r²SCAN+rVV10 run on Ba2RhAg (space group No. 160) finished: avg. Im ε_inter for λ from 800 to 2500 nm = 23
r²SCAN+rVV10 run on CoTeSe2 (space group P21/m) finished: avg. Im ε_inter for λ from 800 to 2500 nm = 20
DFT (r2SCAN) run on Ti2Rh5Si (space group No. 55) finished: avg. Im ε_inter for λ from 800 to 2500 nm = 33
DFT (r2SCAN) run on NbPd5Zn4 (space group P4/mmm) finished: avg. Im ε_inter for λ from 800 to 2500 nm = 42